- the aqueous cleavage of the Si-O bond of Si(OH)3-OSn(OH)3 (a cluster model of a silicate of Sn) by acid hydrolysis with H3O⁺, 3 further explicit waters, etchant at 1 mol/L, associative path: PBE0-D3(BJ)/SMD//B3LYP-D4 (remark: this method missed its lab check; includes the metal's uptake of water; the metal may hold too few waters; forms with a further bridge, which can be much lower, were left out) free energy of the pre-reaction complex with respect to the isolated reactants at 25 °C -34.2 kJ/mol, Gibbs energy of activation Δ‡G for TS1 measured from the isolated reactants (formation of the Si-O bond, 25 °C) 29.8 kJ/mol, free-energy difference at 25 °C (first intermediate, an adduct, minus separated reactants) 27.9 kJ/mol, Gibbs free energy of the second transition state (H transfer) relative to the separated reactants at 25 °C 27.1 kJ/mol, ΔG(IM2) relative to isolated reactants (adduct, T = 25 °C) 15.3 kJ/mol, Gibbs free energy of TS3 (Si-O bond cleavage) relative to the separated reactants at 25 °C 23.8 kJ/mol
- aqueous cleavage of the Si-O bond of Si(C2H5)(OH)2-OSiH3 (a cluster model of a low-k film or a silane's monolayer) by HF with H3O⁺, 3 extra explicit H2O, [preassociated etchant] = 1 M, associative mechanism: LC-ωPBE-D3(BJ)/SMD//B3LYP-D4 (remark: this method missed its lab check) free energy of the pre-reaction complex with respect to the isolated reactants at 25 °C 15.1 kJ/mol, G_rel of the 1st TS (Si–F formation with 3-fold H transfer, 25 °C, separated reactants as reference) 67.8 kJ/mol, free-energy difference at 25 °C (first intermediate, an adduct, minus separated reactants) 34.0 kJ/mol, Gibbs free energy of the second transition state (H transfer) relative to the separated reactants at 25 °C 54.8 kJ/mol, ΔG(IM2) relative to isolated reactants (adduct, T = 25 °C) 46.7 kJ/mol, G_rel of the 3rd TS (Si–O bond scission with H transfer, T = 25 °C, zero at isolated reactants) 54.1 kJ/mol
- Ge-Si bond oxidation by H₂O₂ + F⁻ (aqueous, SiGe cluster model Ge(SiH₃)(OH)₂-SiH₃), stepwise oxidation mechanism, with 3 additional explicit waters, etchant as a preformed complex at 1 M: ωB97M-V/SMD//B3LYP-D4 (remark: this method missed its lab check) free energy of the pre-reaction complex with respect to the isolated reactants at 25 °C 15.2 kJ/mol, G(INT1) − G(separated reactants) at 25 °C with the bond intact 2.3 kJ/mol, Gibbs energy of the second transition state relative to the separated reactants (Si-O forms, Ge-Si breaks and H transfer, 25 °C) 33.5 kJ/mol, Gibbs energy of the second reaction intermediate referenced to the infinitely separated reactants (after bond scission, with no group in its place, 25 °C) -0.2 kJ/mol, Gibbs free energy of TS3 (Si-F bond cleavage) relative to the separated reactants at 25 °C 51.9 kJ/mol, Gibbs energy of the third intermediate relative to the separated reactants (with the bond broken and nothing in its place, 25 °C) 28.5 kJ/mol
- Ga–P oxidation by Br₂(aq) in GaP modeled as the Ga(OH)₂(H₂O)-PH₂ cluster, 3 extra explicit H2O, [etchant] = 1 M, multistep oxidation pathway: LC-ωPBE-D3(BJ)/SMD//B3LYP-D4 (remark: this method missed its lab check; includes the metal's uptake of water; the metal may hold too few waters) free energy of the pre-reaction complex with respect to the isolated reactants at 25 °C 7.9 kJ/mol, Gibbs energy of the first intermediate relative to the separated reactants (with the bond whole and no new group other than water on the metal after the oxidant has split, 25 °C) -156.3 kJ/mol, Gibbs energy of the second intermediate relative to the separated reactants (with the bond whole and no new group other than water on the metal after the oxidant has split, 25 °C) -170.1 kJ/mol, Gibbs energy of the third intermediate relative to the separated reactants (with the bond whole and a new group other than water on the metal after the oxidant has split, 25 °C) -178.1 kJ/mol, TS4 Gibbs energy ΔG referenced to the separate reactants at 25 °C (Ga–P bond rupture) -163.9 kJ/mol, Gibbs free energy of the product complex relative to the separated reactants at 25 °C -291.4 kJ/mol
- water-induced Mo–O bond scission in aqueous MoO₂(OH)-OMoO₂OH (a molecular model of MoO₃), neat H₂O, hydrolytic route, 3 added explicit H₂O: PBE0-D3(BJ)/SMD//B3LYP-D4 (remark: this method missed its lab check; includes the metal's uptake of water; the metal may hold too few waters; forms with a further bridge, which can be much lower, were left out) free energy of the pre-reaction complex with respect to the isolated reactants at 25 °C -15.2 kJ/mol, Gibbs free energy of the product complex relative to the separated reactants at 25 °C 6.1 kJ/mol
- the aqueous cleavage of the Si-H bond of Si(SiH3)F2-H (a cluster model of silicon) by F⁻, 3 further explicit waters, etchant at 1 mol/L, associative path: r²SCAN-D4/SMD//B3LYP-D4 (remark: this method missed its lab check) free energy of the pre-reaction complex with respect to the isolated reactants at 25 °C 35.4 kJ/mol, Gibbs energy of the first transition state relative to the separated reactants (Si-F forms and Si-O forms, 25 °C) 72.5 kJ/mol, ΔG(INT) vs. separated reactants (adduct, 25 °C) 11.4 kJ/mol, relative Gibbs free energy of transition state 2 at 25 °C (Si–H bond cleavage plus 3 H transfers, separated reactants = 0) 48.6 kJ/mol, Gibbs free energy of the product complex relative to the separated reactants at 25 °C -111.0 kJ/mol
- Si–C bond-breaking reaction of Si(OH)F₂-CH₂SiH₃ (a cluster modeling SiC or SiCO) with HF₂⁻ in water, 3 additional explicit H₂O, etchant at 1 mol L⁻¹, associative reaction path: PBE0-D3(BJ)/SMD//B3LYP-D4 (remark: this method missed its lab check) free energy of the pre-reaction complex with respect to the isolated reactants at 25 °C 10.5 kJ/mol, Gibbs energy of the first transition state relative to the separated reactants (Si-F forms and Si-O forms, 25 °C) 92.7 kJ/mol, free-energy difference at 25 °C (first intermediate, an adduct, minus separated reactants) 51.8 kJ/mol, G(TS2) − G(separated reactants) for Si–O bond breaking with H transfer at 25 °C 90.0 kJ/mol, ΔG(IM2) relative to isolated reactants (adduct, T = 25 °C) 25.5 kJ/mol, TS3 free energy referenced to the free reactants (Si-F bond making, 25 °C) 71.9 kJ/mol
- Ge(GeH₃)(SiH₃)(OH)-GeH₃ + HF reaction in water (Ge-Ge cleavage, SiGe cluster model), 3 additional explicit water molecules, 1 M etchant, direct pathway without adduct formation: ωB97M-V/C-PCM//B3LYP-D4 (remark: this method missed its lab check) free energy of the pre-reaction complex with respect to the isolated reactants at 25 °C 23.7 kJ/mol, relative free energy of the TS (Ge-F formation, Ge-Ge cleavage and 2 H transfers, separated reactants = 0, 25 °C) 141.3 kJ/mol, Gibbs free energy of the product complex relative to the separated reactants at 25 °C 13.5 kJ/mol
- the aqueous cleavage of the Si-O bond of Si(CH3)3-OSiH3 (a cluster model of a low-k organosilicate) by H2F3⁻, 3 further explicit waters, etchant at 1 mol/L, direct path with no adduct: ωB97M-V/SMD//B3LYP-D4 (remark: this method missed its lab check) free energy of the pre-reaction complex with respect to the isolated reactants at 25 °C 29.6 kJ/mol, ΔG(25 °C) for separated reactants → TS (Si–O cleavage with Si–F formation and 2 H transfers) 76.0 kJ/mol, Gibbs free energy of the product complex relative to the separated reactants at 25 °C 20.4 kJ/mol
- the aqueous cleavage of the B-O bond of [B(OH)2F-OSiH3]⁻ (a cluster model of borosilicate glass) by H3PO4, 3 further explicit waters, etchant at 1 mol/L, dissociative path: ωB97M-V/SMD//B3LYP-D4 (remark: this method missed its lab check) free energy of the pre-reaction complex with respect to the isolated reactants at 25 °C -0.2 kJ/mol, Gibbs energy of the first transition state relative to the separated reactants (B-O breaks and H transfer, 25 °C) 32.2 kJ/mol, ΔG(intermediate) vs. separated reactants (bond broken, site left vacant, 25 °C) 4.2 kJ/mol, ΔG_TS2 relative to the free reactants (B-O bond forming, T = 25 °C) 25.3 kJ/mol, Gibbs free energy of the product complex relative to the separated reactants at 25 °C -1.3 kJ/mol
- wet-etch step in which aqueous HF₂⁻ and NH₄⁺ together break the Si-O bond of the SiO₂ model Si(OH)F₂-OSiH₃, 3 extra explicit H2O, [preassociated etchant] = 1 M, associative mechanism: ωB97M-V/SMD//B3LYP-D4 (remark: this method missed its lab check) free energy of the pre-reaction complex with respect to the isolated reactants at 25 °C 20.4 kJ/mol, Gibbs energy of activation Δ‡G for TS1 measured from the isolated reactants (formation of the Si-F bond, 25 °C) 22.4 kJ/mol, free-energy difference at 25 °C (first intermediate, an adduct, minus separated reactants) -6.1 kJ/mol, ΔG(TS2) vs. separated reactants (Si–F formation, 3 H transfers, 25 °C) 32.0 kJ/mol, ΔG(IM2) relative to isolated reactants (adduct, T = 25 °C) -23.2 kJ/mol, Int3 adduct free energy vs. free reactants (25 °C) 11.2 kJ/mol
- F⁻ attack on a Si(OSiH₃)₂(OCH₃)-OSiH₃ cluster representing SiO₂ with Si–O bond rupture in aqueous medium, 3 additional explicit H₂O, etchant at 1 mol L⁻¹, associative reaction path: ωB97M-V/SMD//B3LYP-D4 (remark: this method missed its lab check) free energy of the pre-reaction complex with respect to the isolated reactants at 25 °C 38.5 kJ/mol, ΔG(INT) vs. separated reactants (adduct, 25 °C) 21.0 kJ/mol, Gibbs free energy change ΔG on going from the separated reactants to the second TS (Si–O scission) at 25 °C 78.6 kJ/mol, Gibbs free energy of the product complex relative to the separated reactants at 25 °C 27.0 kJ/mol